Calculated properties

GaAs, substitutional Ti on the Ga site, charge state +1 by GGA-PBEsol (remark: from a small supercell, whose images affect the defect strongly) -> Ti–As distance to the 4 nearest As neighbors 2.46 Å, longitudinal force constant Φ_L(Ti–As) for the 4 As atoms nearest to Ti 7.3 eV/Å²
cubic BAs, substitutional Ti on the B site, neutral defect with 1 unpaired electron, Ti moves off the site, effectively an interstitial with an adjacent vacancy by GGA-PBEsol (remark: its small supercell probably lowers the symmetry; rough, as its electronic state depends on the k-points) -> distance r(Ti–As) to the 4th nearest As (counting atoms neighbouring Ti or its site before relaxation) 2.54 Å, distance r(Ti–As) to the 5th nearest As (counting atoms neighbouring Ti or its site before relaxation) 2.57 Å, distance r(Ti–As) to the 6th nearest As (counting atoms neighbouring Ti or its site before relaxation) 2.58 Å, distance r(Ti–As) to the 7th nearest As (counting atoms neighbouring Ti or its site before relaxation) 3.98 Å